DFT results

r2SCAN+rVV10 predicts that a CaIn2(20-23) slab (P63/mmc) has an E_surf of 0.99 J/m2.
revTPSS gives AlB2-type TaB2 (P6/mmm) a heat of formation of -0.74 eV per atom. Measurements on it find a formation enthalpy of -209.3 kJ/mol (hexagonal).
r2SCAN, intrinsic part, bands filled at 300 K predicts that Ta3AlC2 MAX phase has a r2SCAN spin Hall conductivity with spin polarization parallel to the spin current of 270 ħ/e S/cm and a spin Hall conductivity (r2SCAN) of -587 ħ/e S/cm.
r2SCAN meta-GGA gives tetragonal Heusler Rh2FeSn a heat of formation of -0.38 eV per atom.
r2SCAN+rVV10 gives Ca2YAu3 (Cmcm) a volume per atom of 24.2 Å³/atom.
HSE06, intrinsic part, bands filled at 300 K predicts that RhPdB (Fdd2) has a spin Hall conductivity (HSE06) of 102 ħ/e S/cm and a collinear spin Hall conductivity from HSE06 with spins parallel to the spin current of 225 ħ/e S/cm.
r2SCAN meta-GGA gives an AgMg2InS4(100) slab (Pmn21) an E_surf of 0.55 J/m2.
a fit to the RPA's screening (on r2SCAN's bands) gives CaY2BeO5 (Pna21) a range-separation parameter of 1.48 Å⁻¹.